With DFT (r2SCAN), we obtain for Sn-119 Moessbauer spectrometry of Ti₈VSn₂ in No. 71 a Sn isomer shift relative to CaSnO₃ or SnO₂ of 1.52 mm/s, an electric quadrupole splitting at the tin nucleus of -0.46 mm/s, a principal EFG component V_zz at the Sn site of 5.04 ×10²¹ V/m² and an asymmetry parameter of the electric field gradient at Sn of 0.77.
Calculations on Sn-119 Moessbauer spectrometry of La₂InSn in No. 38 with DFT (r2SCAN) yield a Sn isomer shift relative to CaSnO₃ or SnO₂ of 1.88 mm/s, an electric quadrupole splitting at the tin nucleus of 0.86 mm/s, a principal EFG component V_zz at the Sn site of -9.90 ×10²¹ V/m² and an asymmetry parameter of the electric field gradient at Sn of 0.55.
Calculations on Sn-119 Moessbauer spectrometry of Ni₉CuSn₂ in No. 123 with DFT (r2SCAN) yield a Sn isomer shift relative to CaSnO₃ or SnO₂ of 1.36 mm/s and an electric quadrupole splitting at the tin nucleus of 0.00 mm/s.
With DFT (r2SCAN), we obtain for the 119Sn Mössbauer spectrum of Mg2SnN in P63/mmc a Sn isomer shift relative to CaSnO₃ or SnO₂ of 2.51 mm/s, an electric quadrupole splitting at the tin nucleus of 2.03 mm/s, a principal EFG component V_zz at the Sn site of -24.5 ×10²¹ V/m² and an asymmetry parameter of the electric field gradient at Sn of 0.00.
Calculations on Sn-119 Moessbauer spectrometry of LiCu₂Sn in No. 194 with DFT (r2SCAN) yield a Sn isomer shift relative to CaSnO₃ or SnO₂ of 1.55 mm/s, an electric quadrupole splitting at the tin nucleus of 1.03 mm/s, a principal EFG component V_zz at the Sn site of -12.4 ×10²¹ V/m² and an asymmetry parameter of the electric field gradient at Sn of 0.00.
Calculations on Sn-119 Moessbauer spectrometry of CaMgSnF₆ in No. 149 with DFT (r2SCAN) yield a Sn isomer shift relative to CaSnO₃ or SnO₂ of 4.61 mm/s, an electric quadrupole splitting at the tin nucleus of 0.00 mm/s, a principal EFG component V_zz at the Sn site of -0.022 ×10²¹ V/m² and an asymmetry parameter of the electric field gradient at Sn of 0.00.
With DFT (r2SCAN), we obtain for Sn-119 Moessbauer spectrometry of Sr₆Sn₂O in No. 14 a Sn isomer shift relative to CaSnO₃ or SnO₂ of 1.81 mm/s, an electric quadrupole splitting at the tin nucleus of 0.30 mm/s, a principal EFG component V_zz at the Sn site of -3.24 ×10²¹ V/m² and an asymmetry parameter of the electric field gradient at Sn of 0.84.
Calculations on Sn-119 Moessbauer spectrometry of ζ′-Au₅Sn with DFT (r2SCAN) yield a Sn isomer shift relative to CaSnO₃ or SnO₂ of 2.27 mm/s, an electric quadrupole splitting at the tin nucleus of 0.09 mm/s, a principal EFG component V_zz at the Sn site of -1.12 ×10²¹ V/m² and an asymmetry parameter of the electric field gradient at Sn of 0.00.